{"formula": "Cu_4 on the α-cristobalite SiO₂(101) surface, surface F concentration 4.9 nm⁻²", "case": "unreacted with the surface", "xc": "r²SCAN+rVV10", "remark": "this method missed its lab check", "energy of the heaped or upright form less the flat-lying form [eV]": -0.08}
{"formula": "Si dangling bond (backed by three N) near the interface of SiO2 on Si3N4 (model 2)", "case": "at a depth of 2.3 Å in amorphous Si₃N₄ from interface 1", "xc": "HISS", "remark": "one site in one model; the same calculation in HSE06 missed its lab check", "defect effective U parameter centered on charge state 0 [eV]": 1.51}
{"formula": "gaseous RhCl2Br", "case": "name: bromodichlororhodium", "xc": "ωB97M-V//ωB97X-D3(BJ)", "remark": "not checked against measurements; a ground state's spin is unsure", "IP_vert [eV]": 10.00, "first adiabatic ionization energy [eV]": 10.01, "vertical electron affinity [eV]": 3.10, "adiabatic electron affinity [eV]": 4.22}
{"formula": "amorphous InGaZnO₄ (a-InGaZnO₄)", "case": "In atom (bonded to 5 O and 1 H; to 6 O without the defect; 2.21 Å from the defect) at an O vacancy holding two H (charge +2; as one H on metal and a hydroxyl; the missing O was bonded to 1 In and 2 Ga; nearest metals Ga at 1.9 Å, Ga at 2.1 Å, In at 2.3 Å, Zn at 2.9 Å and Zn at 3.1 Å)", "xc": "r²SCAN", "remark": "such values missed their lab check, which had only other elements; a learned potential made the glass; includes a lasting rearrangement of the glass; the sign means little, as η is near 1", "quadrupole coupling constant C_Q of ¹¹⁵In [MHz]": -224, "quadrupolar asymmetry": 0.91}
{"formula": "amorphous Al₂O₃ surface at a coverage of 7.2 OH per nm²", "case": "C atom (bonded to 2 H and 2 C; C-C 1.52 to 1.53 Å) of intact adsorbed butanal, adsorption density 0.90 nm⁻²", "xc": "r²SCAN on r²SCAN+rVV10 geometries", "remark": "one small patch, and a learned potential made the glass; the surface is metastable, as it has a lower form", "Bader charge on C in the ground state [e]": 0.04, "final-state Bader charge of C, including the core-hole charge [e]": -1.05, "number of electrons gained by the adsorbate on core-hole formation from Bader analysis, which overestimates the charge transfer": 0.07}
{"formula": "the reaction Ni(acac)* + H* → Ni* + Hacac* on Al/Ni-terminated NiAl(110)", "case": "Hacac: acetylacetone (enol), acac: acetylacetonate", "xc": "harmonic transition-state theory on optB88-vdW//rev-vdW-DF2", "remark": "the same calculation in rev-vdW-DF2 missed its lab check on barriers; the saddle is only one stage's, and another may be higher; DFT didn't follow the whole path", "log10 of the forward rate constant in site⁻¹ s⁻¹ at 200 °C and unit coverages": -2.6, "log10 of the forward rate constant in site⁻¹ s⁻¹ at 300 °C and unit coverages": 0.1, "log10 of the forward rate constant in site⁻¹ s⁻¹ at 400 °C and unit coverages": 1.8, "log10 of the reverse reaction rate per site in s⁻¹ at unit coverages and 300 °C": 13.0}
{"formula": "FeSi-type PdAl", "xc": "RPBE", "remark": "not checked against measurements", "spin-summed Fermi surface area [Å⁻²]": 17.2, "⟨v_F⟩ [×10⁵ m/s]": 6.42, "N(E_F) [states/(eV atom)]": 0.276}
{"formula": "amorphous In-Ga-Zn oxide (In:Ga:Zn = 10:1:1)", "case": "O atom (bonded to 3 In; 2.97 Å from the defect) at an O vacancy holding one H (charge +1; as H on metal; the missing O was bonded to 4 In; nearest metals In at 2.2 Å, In at 2.2 Å, In at 2.5 Å, In at 3.1 Å and Zn at 3.4 Å)", "xc": "HSE06 on r²SCAN geometries", "remark": "such values missed their lab check; a learned potential made the glass", "C_Q (e²qQ/h) of ¹⁷O [MHz]": 5.07}
{"formula": "the gas-phase reaction FeCpEt(CO)2 → FeEt(CO)2 + Cp", "xc": "a collision-limit estimate on CCSD(T)//PBE0-D3(BJ)", "remark": "not checked against measurements; a large T1 diagnostic", "common logarithm of an upper bound on the high-pressure-limit rate constant in s⁻¹ at 200 °C": -20.0, "common logarithm of an upper bound on the high-pressure-limit rate constant in s⁻¹ at 300 °C": -12.9, "common logarithm of an upper bound on the high-pressure-limit rate constant in s⁻¹ at 400 °C": -7.9}
{"formula": "lutetium-doped HfO₂ in the polar Pca2_1 phase, Lu on 6.25% of cation sites with compensating V_O on 1.56% of O sites", "case": "fully relaxed, one Hf₃₀Lu₂O₆₃ SQS, uniform switching through the tetragonal P4_2/nmc structure", "xc": "r²SCAN+rVV10", "remark": "this method missed its lab check; the tetragonal structure is distorted; real films switch at far lower fields", "intrinsic coercive field for forward switching, from the steepest slope of the energy path [MV/cm]": 17.6, "intrinsic E_c from the steepest slope of the path (backward) [MV/cm]": 14.0}
{"formula": "surface reaction SiHOCH(CH₂N(CH₃)₂)(CH₃)(ads) → SiOCH(CH₂N(CH₃)₂)(CH₃)(ads) + H(ads) on δ-Ni₂Si(100) (Ni termination, b < a < c setting)", "xc": "rev-vdW-DF2", "remark": "not checked against measurements", "reaction energy with each species adsorbed separately [eV]": -0.08}
{"formula": "threefold-coordinated Si with two C and one N neighbours and an unpaired dangling bond, near the nitrided SiO₂/4H-SiC(112̄0) interface", "case": "0.6 Å into the 4H-SiC from interface 2, total charge +1, reaction: Si-H + H on an anion → bare Si + H2", "xc": "HSE", "remark": "one path at one site in one model; this method missed its lab check", "back-reaction barrier, E_b,rev [eV]": 0.36}
{"formula": "bare TiN(100)", "case": "ordered monolayer of the sulfonic acid C12H26O3S (R-SO3H → RSO3* + ½ H2, R = dodecyl), 3.2 molecules per nm², 2 per cell", "xc": "rev-vdW-DF2", "remark": "this kind of calculation missed its lab check", "film thickness from the topmost atom of the uncoated substrate to the topmost atom of the monolayer, ignoring hydrogen [Å]": 12.1}
{"formula": "diamond cubic Si", "case": "substitutional indium", "xc": "r²SCAN with HSE06 band edges", "remark": "a further charge may be stable; this method missed its lab check", "max. stable charge state q [e]": 0.00, "lower end of the stable charge-state range [e]": -1}
{"formula": "oxygen vacancy (V_O) close to the interface between amorphous HfO₂ and amorphous SiO₂", "case": "layer: amorphous HfO₂, distance from interface 1: 2.7 Å, bonded atoms: 3 Hf", "xc": "r²SCAN", "remark": "one site in one model; includes a wider rearrangement of the stack; not converged with the cell's size; a lower structure may be missing; the same calculation in HSE06 missed its lab check", "defect effective U parameter centered on charge state +1 [eV]": 0.32}
{"formula": "TaH3Cp adsorbed on Si-terminated TaSi2(10-12)", "xc": "optB88-vdW//rev-vdW-DF2", "remark": "the same calculation in rev-vdW-DF2 missed its lab check; the surface itself rearranges", "formation energy (reference species: Ta(s), CH₄(g), H₂(g)) [eV]": 3.29}